Simulation summary

At the optPBE-vdW level, ZnSiS$_{3}$ (R$\bar{3}$, No. 148) (remark: without LO-TO splitting) shows a highest zone-center phonon frequency of 459 cm-1. At the PBEsol level, BaAs (P-6m2) (on the lattice of BaSb) (remark: without LO-TO splitting) shows a highest zone-center phonon frequency of 173 cm-1.